Calculated properties

Formula  Symmetry  Theory  Remark  Lowest ω_opt(Γ) (< 0 if imaginary) [1/cm]
K2CrSe2  Ibam  PET-OMat-S (machine-learned potential)  not the ground state  41.30
NiCu6  R-3  GFN1-xTB (tight binding)  -  87.15